Simulation summary

monoclinic Na$_2$TeO$_3$ (space group P2$_1$/c), (100) slab, O-terminated, with Na$_2$TeO beneath, from the bulk band edges by HSE -> ionization potential 5.31 eV
rhombohedral CeMg$_2$Ni$_9$ (space group R-3m), (0001) slab, terminated by a half layer of Ni, with Mg beneath by r²SCAN -> moment within spheres of topmost atoms (Ni) 0.66 μB, moment within spheres of topmost atoms (Ce) 0.36 μB
cubic AlCr$_2$Se$_4$ (space group Fd-3m), (111) slab, terminated by a half layer of Cr, with Al beneath by r²SCAN -> moment within spheres of topmost atoms (Cr) 3.91 μB
alpha-quartz SiO$_2$, potassium at an interstitial site next to carbon replacing oxygen by HSE (remark: C_O–K_i(+3) may not be converged; the host may rearrange around C_O–K_i(+3)) -> binding energy (positive if they attract) (C_O(+2) + K_i(+1) → C_O–K_i(+3)) -1.11 eV